With PBEsol, we obtain for the (010) surface of CdAs (Pbca) (7.8 Å film) a mean NN distance of 2.551 Å, a height difference between the highest and lowest nuclei in the film of 5.486 Å and a minimum interatomic distance of 2.478 Å.
Calculations on NbMoPd2Si2(100) surface (No. 31) (film thickness 7.4 Å) with PBE yield a mean NN distance of 2.450 Å, a height difference between the highest and lowest nuclei in the film of 5.797 Å and a minimum interatomic distance of 2.375 Å.
Calculations on β1-Cu3Al(110) surface (film thickness 4.1 Å) with PBE yield a mean NN distance of 2.536 Å, a height difference between the highest and lowest nuclei in the film of 2.301 Å and a minimum interatomic distance of 2.536 Å.
With LDA, we obtain for B3 AlP(110) surface (film thickness 9.6 Å) a mean NN distance of 2.328 Å, a height difference between the highest and lowest nuclei in the film of 8.043 Å and a minimum interatomic distance of 2.305 Å.
Calculations on CoCuAl(110) surface (No. 216) (film thickness 7.7 Å) with PBEsol yield a mean NN distance of 2.348 Å, a height difference between the highest and lowest nuclei in the film of 5.670 Å and a minimum interatomic distance of 2.293 Å.
Calculations on c-BN(110) surface (film thickness 11.5 Å) with PBE yield a mean NN distance of 1.533 Å, a height difference between the highest and lowest nuclei in the film of 10.23 Å and a minimum interatomic distance of 1.458 Å.
With PBE+D3(BJ), we obtain for an atomically thin sheet of SbTaSe4 (No. 8) (number of layers: 2) a mean NN distance of 2.618 Å, a thickness between the outermost atoms of 9.633 Å and an average interlayer distance d of 6.198 Å.
With PBE, we obtain for ordered Cd0.25Zn0.75S0.5Se0.5(11-20) surface (No. 156) (film thickness 8.0 Å) a mean NN distance of 2.382 Å, a height difference between the highest and lowest nuclei in the film of 7.050 Å and a minimum interatomic distance of 2.273 Å.
With PBEsol, we obtain for VCoB2(100) surface (No. 119) (film thickness 5.9 Å) a mean NN distance of 1.928 Å, a height difference between the highest and lowest nuclei in the film of 4.495 Å and a minimum interatomic distance of 1.737 Å.
Calculations on TiSi2-type TiGe2(010) surface (film thickness 10.7 Å) with r²SCAN yield a mean NN distance of 2.606 Å, a height difference between the highest and lowest nuclei in the film of 9.857 Å and a minimum interatomic distance of 2.557 Å.
With PBE, we obtain for the (0001) surface of MoGaSi (P3212) (6.6 Å film) a mean NN distance of 2.585 Å, a height difference between the highest and lowest nuclei in the film of 4.727 Å and a minimum interatomic distance of 2.492 Å.
With PBE+D3(BJ), we obtain for an atomically thin sheet of AlVSe2Te2 (No. 6) (number of layers: 2) a mean NN distance of 2.551 Å, a thickness between the outermost atoms of 9.665 Å and an average interlayer distance d of 6.342 Å.